Na2ZnGe (Cmcm), holes
functional: r²SCAN with spin–orbit coupling
remark: The undoped crystal's own electrons and holes change the coefficient by 10 μV/K or more up to 10²⁰ per cm³ at 300 K, up to 10²⁰ at 600 K and up to 10²⁰ at 900 K, and the second set's often at heavier doping and lower temperature too. Those values, of which some even have their sign reversed, hang on the overlap, and on giving electrons and holes the same relaxation time. r2SCAN can close a real gap. HSE06 gives these bands no gap
thermopower at 900 K for a doping level of 1e+18 cm⁻³: -52 uV/K
thermopower at 900 K for a doping level of 1e+19 cm⁻³: -49 uV/K
thermopower at 900 K for a doping level of 1e+20 cm⁻³: -21 uV/K
thermopower at 900 K for a doping level of 1e+21 cm⁻³: 87 uV/K

ZrNiH3 (Cmcm), holes
functional: r²SCAN with spin–orbit coupling
remark: The undoped crystal's own electrons and holes change the coefficient by 10 μV/K or more up to 10²¹ per cm³ at 300 K, up to 10²¹ at 600 K and up to 10²¹ at 900 K, and the second set's often at heavier doping and lower temperature too. Those values hang on the overlap, and on giving electrons and holes the same relaxation time. r2SCAN can close a real gap
thermopower at 900 K for a doping level of 1e+18 cm⁻³: 4 uV/K
thermopower at 900 K for a doping level of 1e+19 cm⁻³: 4 uV/K
thermopower at 900 K for a doping level of 1e+20 cm⁻³: 4 uV/K
thermopower at 900 K for a doping level of 1e+21 cm⁻³: 5 uV/K

BaSrAg2S2F2 (P4mm), holes
functional: r²SCAN with spin–orbit coupling
thermopower at 900 K for a doping level of 1e+18 cm⁻³: 736 uV/K
thermopower at 900 K for a doping level of 1e+19 cm⁻³: 538 uV/K
thermopower at 900 K for a doping level of 1e+20 cm⁻³: 340 uV/K
thermopower at 900 K for a doping level of 1e+21 cm⁻³: 144 uV/K

Ga$_{2}$TiO$_{5}$ (#4), electrons
functional: r²SCAN with spin–orbit coupling
thermopower at 900 K for a doping level of 1e+18 cm⁻³: -756 uV/K
thermopower at 900 K for a doping level of 1e+19 cm⁻³: -558 uV/K
thermopower at 900 K for a doping level of 1e+20 cm⁻³: -360 uV/K
thermopower at 900 K for a doping level of 1e+21 cm⁻³: -169 uV/K

Ag$_{2}$CdSnSeS$_{3}$ (#8), electrons
functional: r²SCAN with spin–orbit coupling
remark: The undoped crystal's own electrons and holes change the coefficient by 10 μV/K or more up to 10¹⁸ per cm³ at 900 K, and the second set's often at heavier doping and lower temperature too. Those values hang on the gap, and on giving electrons and holes the same relaxation time. r2SCAN usually makes a gap too narrow. HSE06 gives these bands a gap of 1.14 eV
thermopower at 900 K for a doping level of 1e+18 cm⁻³: -234 uV/K
thermopower at 900 K for a doping level of 1e+19 cm⁻³: -193 uV/K
thermopower at 900 K for a doping level of 1e+20 cm⁻³: -78 uV/K

MgPt$_{3}$O$_{6}$ (#65), holes
functional: HSE06 with spin–orbit coupling
thermopower at 900 K for a doping level of 1e+18 cm⁻³: 664 uV/K
thermopower at 900 K for a doping level of 1e+19 cm⁻³: 529 uV/K
thermopower at 900 K for a doping level of 1e+20 cm⁻³: 330 uV/K
thermopower at 900 K for a doping level of 1e+21 cm⁻³: 118 uV/K

Ba2SeO5 (I4mm), holes
functional: HSE06 with spin–orbit coupling
remark: The holes are so heavy that they may hop rather than move in bands, which the calculation assumes
thermopower at 900 K for a doping level of 1e+18 cm⁻³: 824 uV/K
thermopower at 900 K for a doping level of 1e+19 cm⁻³: 626 uV/K
thermopower at 900 K for a doping level of 1e+20 cm⁻³: 427 uV/K
thermopower at 900 K for a doping level of 1e+21 cm⁻³: 227 uV/K

Ba2GaHP4O14 (P-1), electrons
functional: HSE06 with spin–orbit coupling
thermopower at 900 K for a doping level of 1e+18 cm⁻³: -545 uV/K
thermopower at 900 K for a doping level of 1e+19 cm⁻³: -348 uV/K
thermopower at 900 K for a doping level of 1e+20 cm⁻³: -164 uV/K

InAlSe2 (I4/mcm), electrons
functional: HSE06 with spin–orbit coupling
thermopower at 900 K for a doping level of 1e+18 cm⁻³: -2 uV/K
thermopower at 900 K for a doping level of 1e+19 cm⁻³: -4 uV/K
thermopower at 900 K for a doping level of 1e+20 cm⁻³: -23 uV/K

InSbS (#8), electrons
functional: r²SCAN with spin–orbit coupling
remark: The undoped crystal's own electrons and holes change the coefficient by 10 μV/K or more up to 10¹⁸ per cm³ at 900 K, and the second set's often at heavier doping and lower temperature too. Those values hang on the gap, and on giving electrons and holes the same relaxation time. r2SCAN usually makes a gap too narrow. HSE06 gives these bands a gap of 1.22 eV
thermopower at 900 K for a doping level of 1e+18 cm⁻³: -538 uV/K
thermopower at 900 K for a doping level of 1e+19 cm⁻³: -372 uV/K
thermopower at 900 K for a doping level of 1e+20 cm⁻³: -206 uV/K
thermopower at 900 K for a doping level of 1e+21 cm⁻³: -98 uV/K

Sr$_{2}$CaSnSe$_{4}$ (#10), electrons
functional: r²SCAN with spin–orbit coupling
thermopower at 900 K for a doping level of 1e+18 cm⁻³: -677 uV/K
thermopower at 900 K for a doping level of 1e+19 cm⁻³: -479 uV/K
thermopower at 900 K for a doping level of 1e+20 cm⁻³: -285 uV/K
thermopower at 900 K for a doping level of 1e+21 cm⁻³: -117 uV/K

Ca$_{3}$Ti$_{2}$O$_{7}$ (#36), electrons
functional: HSE06 with spin–orbit coupling
thermopower at 900 K for a doping level of 1e+18 cm⁻³: -683 uV/K
thermopower at 900 K for a doping level of 1e+19 cm⁻³: -485 uV/K
thermopower at 900 K for a doping level of 1e+20 cm⁻³: -287 uV/K
thermopower at 900 K for a doping level of 1e+21 cm⁻³: -101 uV/K